Calculated properties

compound  space group  case  theory  remark  result  experiment
MgCdZn2S4  Cm  -  PBEsol  -  average ε∞ 5.612; direction-averaged n(0) 2.369  -
WAl2O6  P-31m  -2.4% biaxial strain in the (0001) plane  AM05  -  average ε∞ 5.262; direction-averaged n(0) 2.294; birefringence Δn (ne − no) 0.241  -
Cs2TeICl5  I4mm  -  PBEsol  -  average ε∞ 3.735; direction-averaged n(0) 1.933; birefringence Δn (ne − no) 0.112  -
MgLi2BrCl3  Amm2  -  PBEsol  -  average ε∞ 3.107; direction-averaged n(0) 1.763  -
NaKTeCl6  P312  -  LDA  -  average ε∞ 3.049; direction-averaged n(0) 1.746; birefringence Δn (ne − no) -0.062  -
PbNa2Se2O8  R-3m  -  EV93  -  average ε∞ 3.115; direction-averaged n(0) 1.765; birefringence Δn (ne − no) -0.113  -
Zn4HgMg3S8  P3m1  -  PBEsol  doubtful  average ε∞ 5.668; isotropic average of the lattice thermal conductivity tensor at 300 K 4.634 W m-1 K-1; κ_lat ⊥ c at 300 K 6.198 W m-1 K-1; lattice thermal conductivity κL along c at 300 K 1.506 W m-1 K-1; lattice thermal conductivity (κxx + κyy + κzz)/3 at 300 K with one isotope per element 4.811 W m-1 K-1; direction-averaged n(0) 2.381  -
SnGeC2  Cmmm  -  r2SCAN+D3(BJ)  -  average ε∞ 8.079; direction-averaged n(0) 2.842  -
CdHgMgS3  Imm2  on the lattice of MgHgZnS3  PBEsol  doubtful  average ε∞ 6.338; direction-averaged n(0) 2.518  -
Bi2BaB2O7  R32  -  r2SCAN+D3(BJ)-ATM  -  average ε∞ 4.059; direction-averaged n(0) 2.015; birefringence Δn (ne − no) -0.260  -
ZnSiAs2  Pna21  -  PBEsol  doubtful  average ε∞ 12.50; direction-averaged n(0) 3.536  ZnSiAs2 (I-42d): electronic permittivity = 10.475 (along c); ZnSiAs2 (chalcopyrite, I-42d): refractive index = 3.19 (at 10600 nm)
Cd2MgO3  Cc  -  PBEsol  doubtful  average ε∞ 5.550; direction-averaged n(0) 2.356  -
AuCs2As  Cmcm  +1.5% biaxial strain in the (001) plane, other dimensions held  r2SCAN  doubtful  average ε∞ 6.256; direction-averaged n(0) 2.501  -
TiCdNa2O4  I-4  -  PBEsol  -  average ε∞ 3.384; direction-averaged n(0) 1.839; birefringence Δn (ne − no) 0.072  -
SnNa2GeI6  R3  -  r2SCAN  -  average ε∞ 4.712; direction-averaged n(0) 2.171  -
Cu2B2STe3  C2  -  PBEsol  doubtful  average ε∞ 11.88; direction-averaged n(0) 3.447  -